{"formula": "Mo5S7SeTe2", "sg": "Cm, #8", "case": "isolated sheet, 1-layer slab", "xc": "HSE06+D3(BJ)", "remark": "doubtful", "ionisation energy [eV]": 5.92}
{"formula": "Ga4TeSeS2", "case": "isolated sheet", "xc": "DFT (PBEsol)", "remark": "doubtful", "ionisation energy [eV]": 5.57}
{"formula": "Mg5CdS6 (010)", "sg": "C2/m, #12", "case": "16.6-Å-thick slab", "xc": "HSE06 hybrid DFT", "ionisation energy [eV]": 5.49}
{"formula": "Cd4HgS4Te (010)", "sg": "Cm, #8", "case": "8.4-Å-thick slab", "xc": "r2SCAN meta-GGA", "ionisation energy [eV]": 5.94}
{"formula": "In4PSb3", "sg": "R3m", "case": "(11-20) surface, 11.2 Å film", "xc": "DFT (PBEsol)", "ionisation energy [eV]": 4.67}
{"formula": "titanium orthosilicate (001)", "sg": "P21/c, #14", "case": "9.5-Å-thick slab", "xc": "HSE06 hybrid DFT", "ionisation energy [eV]": 7.46}
{"formula": "PdZnF6 (11-20)", "sg": "R-3, #148", "case": "7.5-Å-thick slab", "xc": "r2SCAN meta-GGA", "ionisation energy [eV]": 8.96}
{"formula": "AlNbCN (11-20)", "sg": "P3m1, #156", "case": "6.4-Å-thick slab", "xc": "r2SCAN meta-GGA", "ionisation energy [eV]": 3.98}
{"formula": "Cr2Se2ClI", "sg": "Pmm2", "case": "sheet, 2 layers", "xc": "HSE06 hybrid DFT", "remark": "doubtful", "ionisation energy [eV]": 6.71}
{"formula": "CuBiS2", "sg": "Fdd2", "case": "(100) surface, 3.8 Å film", "xc": "vdW-DF3-opt1", "ionisation energy [eV]": 4.56}
{"formula": "Sr2MgRhO6 (100)", "sg": "I4/m, #87", "case": "5.5-Å-thick slab", "xc": "HSE06 hybrid DFT", "remark": "not the ground state", "ionisation energy [eV]": 5.67}
{"formula": "Mg2Nb2O7 (010)", "sg": "C2/m, #12", "case": "13.1-Å-thick slab", "xc": "DFT (PBEsol)", "ionisation energy [eV]": 7.06}
{"formula": "YTaN2O (010)", "sg": "Pmc21, #26", "case": "12.2-Å-thick slab", "xc": "r²SCAN+D3(BJ)", "ionisation energy [eV]": 5.22}
{"formula": "Nb3TeI7", "sg": "P3m1, #156", "case": "isolated sheet, thickness of 2 layers", "xc": "DFT-LDA", "remark": "doubtful", "ionisation energy [eV]": 4.49}
{"formula": "Ga3NPSb (11-20)", "sg": "P3m1, #156", "case": "3.7-Å-thick slab", "xc": "v2-sregTM", "ionisation energy [eV]": 5.48}
{"formula": "Pb6STe5 (10-10)", "sg": "P-3m1, #164", "case": "3.9-Å-thick slab", "xc": "DFT (PBEsol)", "ionisation energy [eV]": 4.47}
{"formula": "RuSeTe (001)", "sg": "P213, #198", "case": "6.2-Å-thick slab", "xc": "HISS", "ionisation energy [eV]": 5.81}
{"formula": "Cs2PbSn2Te4 (010)", "sg": "C2/m, #12", "case": "8.8-Å-thick slab", "xc": "r²SCAN+rVV10", "ionisation energy [eV]": 4.62}
{"formula": "CsHg2GaSe4 (001)", "sg": "I222, #23", "case": "13.7-Å-thick slab", "xc": "MS0", "ionisation energy [eV]": 5.83}
{"formula": "diniobium trioxide (0001)", "sg": "R-3, #148", "case": "9.6-Å-thick slab", "xc": "N12-SX", "ionisation energy [eV]": 5.02}
{"formula": "InGa5Te4S2", "sg": "Cm, #8", "case": "isolated sheet, thickness of 3 layers", "xc": "BEEF-vdW", "remark": "doubtful", "ionisation energy [eV]": 5.48}
{"formula": "ScIn2N3 (11-20)", "sg": "P3m1, #156", "case": "7.0-Å-thick slab", "xc": "TASK", "ionisation energy [eV]": 4.47}
{"formula": "NaAlP2Se6", "case": "neutral Vac_Al in a sheet, supercell size: 40 atoms", "xc": "HISS", "ionisation energy [eV]": 6.39}
{"formula": "Ta2TiSiC4", "sg": "P3m1", "case": "(11-20) surface, 4.9 Å film", "xc": "r2SCAN meta-GGA", "ionisation energy [eV]": 4.29}
{"formula": "Ca4BiTe2I (100)", "sg": "I4/mmm, #139", "case": "12.7-Å-thick slab", "xc": "DFT (PBEsol)", "ionisation energy [eV]": 4.14}
{"formula": "BaAu2SiSe4 (001)", "sg": "I222, #23", "case": "4.1-Å-thick slab", "xc": "DFT (PBEsol)", "ionisation energy [eV]": 5.49}
{"formula": "Cd2Hg2ZnSe5 (100)", "sg": "I-4m2, #119", "case": "4.2-Å-thick slab", "xc": "HSE06 hybrid DFT", "ionisation energy [eV]": 5.92}
{"formula": "Pb2SnS3", "case": "(100) film, about 8 Å thick ({110} on the underlying cubic axes), with Cd for the outermost Pb", "xc": "r²SCAN+rVV10", "ionisation energy [eV]": 5.14}
{"formula": "KNa2P (110)", "sg": "Fm-3m, #225", "case": "5.1-Å-thick slab", "xc": "vdW-DF-cx", "ionisation energy [eV]": 2.42}
{"formula": "dilithium peroxide (001)", "sg": "Pnma, #62", "case": "15.4-Å-thick slab", "xc": "DFT (PBEsol)", "ionisation energy [eV]": 3.89}
{"formula": "Na2LiCoH6", "case": "film with its surfaces parallel to the (110) planes, approximately 7 Å thick", "xc": "DFT (PBEsol)", "ionisation energy [eV]": 4.30}
{"formula": "InGa2Sb3", "sg": "Cmc21", "case": "(110) surface, 4.3 Å film", "xc": "r2SCAN meta-GGA", "ionisation energy [eV]": 5.30}